Crystal; Symmetry; Case; Method; Remark; Activation energy for Co-vacancy-mediated diffusion at equilibrium under Co-rich conditions, referenced to the most stable site [eV]; Q (V_Si mechanism, equilibrium, Co-rich, from the most stable site) [eV]; Q (V_Co mechanism, equilibrium, Si-rich, from the most stable site) [eV]; Activation energy for Si-vacancy-mediated diffusion at equilibrium under Si-rich conditions, referenced to the most stable site [eV]
CoSi2; Fm-3m; dissolved Cu, rich limits set by the pure elements or spontaneous vacancies, ignoring other compounds; RPBE on r²SCAN geometries; "the same calculation in r2SCAN missed its lab check; this route is in doubt"; 5.03; 2.66; 3.26; 4.60